formula	symmetry	system	functional	remark	γ_surf [J/m²]	measured
orthorhombic Rb2AgNbS4	Fddd	(100) surface plane, 7.3 Å film	PET-OMat-S (machine-learned potential)	-	0.80	-
Hf6CoPd2	Amm2	(010) surface, 13.7 Å film	r²SCAN	-	1.56	-
hexagonal TaRuCo	P6_3/mmc	(10-10) surface plane, 3.6 Å film	r²SCAN	-	2.85	-
Ba3IrO6	C2/m	(010) surface, 6.0 Å film	PBEsol	not the ground state	0.60	-
Sb2Se3	P21/m	(010) surface, 8.0 Å film	PET-OMat-S (machine-learned potential)	-	0.16	-
Pt	-	(001) surface plane, 9.8 Å film	HSE06	doubtful: it includes the strain energy of another functional's geometry	1.96	Pt (Fm-3m): mean surface energy = 2.28 J/m² (solid at melting point)
Sr2MnO3Cl	P4/nmm	(100) surface, 3.9 Å film	r²SCAN	-	0.80	-
NiSbTe	P213	(110) surface, 8.9 Å film	LDA	doubtful: it includes the strain energy of another functional's geometry	0.85	-
C40 TiSi2	P6222	(0001) surface, 8.7 Å film	HSE03	doubtful: it includes the strain energy of another functional's geometry	2.01	-
monoclinic Sc5S6	C2/m	(010) surface plane, 16.3 Å film	vdW-DF3-opt2	doubtful: it includes the strain energy of another functional's geometry	1.66	-
tetragonal Ta3Al2	P4/mbm	(100) surface plane, 10.4 Å film	LDA	doubtful: it includes the strain energy of another functional's geometry	2.93	-
rhombohedral Pt2PdNi4	R3m	(11-20) surface plane, 5.3 Å film	r²SCAN	-	2.06	-
orthorhombic Nb4Pt	Fmmm	(100) surface plane, 6.9 Å film	PBEsol	-	2.79	-
geikielite (MgTiO3)	R-3	(10-11) surface plane, 12.5 Å film	r²SCAN	-	1.52	-
hexagonal ordered Ta0.5Nb0.5N	P-62m	(10-10) surface plane, 14.6 Å film	HSE12	doubtful: it includes the strain energy of another functional's geometry	3.62	-
Mg4Pd5Au	P4/mmm	(101) surface, 12.6 Å film	HISS	doubtful: it includes the strain energy of another functional's geometry	1.39	-